According to DFT (PBE), a Ga_Si center in CaF2-type CoSi2 (on 1 of 16 sublattice sites) (remark: doubtful: it includes the strain energy of another functional's geometry) has a ΔE_sub of 0.73 eV.

According to DFT (PBEsol), Pd substituting for Co (site 1 of 2) in LiCo2 [P63/mmc] (1 in 24) has a ΔE_sub of -0.35 eV.

At the DFT (PBE) level, a Pt_Cu center in AsCuMg [No. 129] (on 1 of 8 sublattice sites) shows a ΔE_sub of -0.50 eV.

At the DFT (PBEsol) level, a Be_Ga center in CuAu-ordered GaAs0.5Sb0.5 [No. 115] (on 1 of 16 sublattice sites) (remark: doubtful) shows a ΔE_sub of 0.45 eV.

At the DFT-LDA level, an In_Hg center (site 2 of 3) in ordered Hg0.5Zn0.5S [No. 156] (on 1 of 9 sublattice sites) (remark: doubtful: it includes the strain energy of another functional's geometry) shows a ΔE_sub of 0.00 eV.

According to PET-OMAD-S (machine-learned potential), an In_Sn center (site 2 of 3) in ordered Sn1.5Ge1.5N4 [No. 6] (on 1 of 6 sublattice sites) has a ΔE_sub of 1.07 eV.

At the revTPSS level, a P_Si center (site 1 of 5) in Ge7Si5 [No. 146] (on 1 of 10 sublattice sites) (remark: doubtful: it includes the strain energy of another functional's geometry) shows a ΔE_sub of 0.40 eV.

At the DFT (PBE) level, a N_C center (next to 2 Mo, 1 Nb and 3 Zr) in C4MoNbZr2 [No. 2] (on 1 of 16 sublattice sites) shows a ΔE_sub of -1.32 eV.

At the rSCAN level, C substituting for Ge in GeSi5 [P-1] (1 in 4) (remark: doubtful: it includes the strain energy of another functional's geometry) shows a ΔE_sub of 1.74 eV.

At the PET-OMat-S (machine-learned potential) level, Pd substituting for Cu in IrCoCu2Al4 [Cmm2] (1 in 8) shows a ΔE_sub of -0.91 eV.

According to DFT (PBE), a F_O center (next to 1 Hf and 1 Zr) in ordered Hf0.25Zr0.75O2 [No. 121] (on 1 of 16 sublattice sites) has a ΔE_sub of 0.80 eV.

At the DFT (PBEsol) level, a Cd_Pd center (4-fold site) in Pd2Si [No. 62] (on 1 of 16 sublattice sites) shows a ΔE_sub of 2.55 eV.

At the MACE-MPA-0 (machine-learned potential) level, a Cu_Hg center in zinc-blende HgTe (on 1 of 16 sublattice sites) shows a ΔE_sub of 0.12 eV.

At the PET-OMat-S (machine-learned potential) level, a Ge_In center in CuPt-ordered In0.5Al0.5P [No. 160] (on 1 of 7 sublattice sites) shows a ΔE_sub of 0.48 eV.

According to DFT (PBEsol), a Ni_Rh center (4-fold site) in As4MgRh6 [No. 187] (on 1 of 18 sublattice sites) has a ΔE_sub of 0.40 eV.

At the DFT (PBE) level, a Mg_Zn center in O3TiZn [No. 2] (on 1 of 6 sublattice sites) (remark: doubtful: it includes the strain energy of another functional's geometry) shows a ΔE_sub of -2.73 eV.

At the SevenNet-l3i5 (machine-learned potential) level, a Se_N center (site 3 of 5) in Ga6N5P [No. 8] (on 1 of 10 sublattice sites) shows a ΔE_sub of 1.40 eV.

At the optB88-vdW level, a Zn_Ga center in BGaP2 [No. 160] (biaxially strained by +1% in the (0001) plane ({111} in cubic notation), substituted fraction 1/7) (remark: doubtful: it includes the strain energy of another functional's geometry) shows a ΔE_sub of 0.50 eV.

At the WC level, a N_O center in alpha-quartz O2Si (on 1 of 18 sublattice sites) (remark: doubtful: it includes the strain energy of another functional's geometry) shows a ΔE_sub of 4.79 eV.

At the PBE+D3(BJ) level, a Se_I center (site 2 of 2) in beta-BiI (on 1 of 12 sublattice sites) (remark: doubtful) shows a ΔE_sub of 0.95 eV.

At the DFT (r2SCAN) level, a C_N center (site 1 of 6) in Al4GaInN6 [No. 8] (on 1 of 24 sublattice sites) shows a ΔE_sub of 4.65 eV.

According to MACE-MPA-0 (machine-learned potential), a Ni_Pt center in IrMo6Pt [No. 200] (on 1 of 4 sublattice sites) has a ΔE_sub of 0.71 eV.

According to DFT (PBE), an O_N center (site 2 of 6) in Al5GaN6 [No. 8] (on 1 of 18 sublattice sites) has a ΔE_sub of -0.38 eV.

At the DFT (PBE) level, a Cl_O center (site 4 of 4) in Ba2Hf3O9Sr [No. 65] (on 1 of 18 sublattice sites) (remark: doubtful) shows a ΔE_sub of 4.64 eV.

According to DFT (PBE), Si substituting for Al in In2GaAlP4 [P3m1] (1 in 4) has a ΔE_sub of 1.66 eV.

At the PBE+D3 level, a P_S center in sulphotsumoite (Bi3STe2) (on 1 of 6 sublattice sites) (remark: doubtful: it includes the strain energy of another functional's geometry) shows a ΔE_sub of 1.31 eV.

According to r2SCAN+rVV10, a Pb_Cr center in Cr2P3W [No. 187] (on 1 of 8 sublattice sites) has a ΔE_sub of 6.08 eV.

According to DFT (PBEsol), a Mo_W center in α-O3W [No. 129] (-1% biaxial strain in the (001) plane, 1/8 doping) has a ΔE_sub of 0.81 eV.

At the DFT (PBEsol) level, a Si_Ga center (next to 1 As, 3 In and 3 Li) in AsGa2InLi2 [No. 156] (on 1 of 12 sublattice sites) shows a ΔE_sub of 0.40 eV.

At the MACE-MPA-0 (machine-learned potential) level, a Si_P center in ordered AlP0.25Sb0.75 [No. 25] (+2% biaxial strain in the (001) plane, 1/4 doping) shows a ΔE_sub of 1.42 eV.

At the DFT (r2SCAN) level, a Nb_Ti center in GeO4Ti [No. 65] (on 1 of 4 sublattice sites) (remark: doubtful: it includes the strain energy of another functional's geometry) shows a ΔE_sub of 2.05 eV.

According to DFT (r2SCAN), a Hg_Ga center (site 1 of 4) in ordered In0.25Ga0.5Al0.25As [No. 160] (on 1 of 12 sublattice sites) has a ΔE_sub of 1.66 eV.